First-principles data

We ran r²SCAN on HSE06 geometries on Sb on Ge's site next to a vacancy of Ge in rutile GeO2 [P42/mnm] (charge -2, spin 1/2, about C1 symmetry, nucleus: Ge with 6 O at 1.87 to 1.94 Å, 3.27 Å from the atom with the most spin) and found that its C$_{Q}$(⁷³Ge) is 16.4 MHz and its spin density integrated over the atom's Voronoi cell is -0.001 electrons.

When Ge on Zr's site next to a vacancy of O in monoclinic ZrO2 [P21/c] (charge -1, spin 1/2, on the O site with 3 Zr at a mean 2.09 Å, about C1 symmetry, nucleus: Ge with 2 O at 1.88 to 1.93 Å, part of the defect and with the most spin) is calculated with r²SCAN on HSE06 geometries, the C$_{Q}$(⁷³Ge) is -46.5 MHz and the spin density integrated over the atom's Voronoi cell is 0.436 electrons.

When Ge on Al's site next to Zn on Al's site in alpha-Al2O3 [R-3c] (charge +1, spin 1/2, about C1 symmetry, nucleus: Ge with 6 O at 1.81 to 1.96 Å, part of the defect, 3.22 Å from the atom with the most spin) is calculated with r²SCAN on HSE06 geometries, the C$_{Q}$(⁷³Ge) is 13.7 MHz and the spin density integrated over the atom's Voronoi cell is 0.000 electrons.